LuCsS2O8 (P-3m1) was studied in EV93, where its electron effective mass equals 0.62 m_e.

Within r²SCAN, the rubidium potassium platinum hydride RbKPtH2 (R3m) (remark: without LO-TO splitting) is found to have a highest zone-center phonon of 2047 cm-1.

Within HSE, Hf2CN4 (P-3m1) (-1% uniaxial strain along [0001]) is found to have a lattice constant a of 3.514 Å, a lattice constant c of 7.918 Å, a density of 8.334 g/cm³, a mean distance to the nearest neighbour of 1.712 Å, a shortest distance from C to its first shell of neighbours of 1.222 Å and a longest distance from C to its first shell of neighbours of 1.222 Å.

Within vdW-DF-cx, tetragonal CsN3 (I4/mcm) is found to have a calculated band gap of 4.05 eV.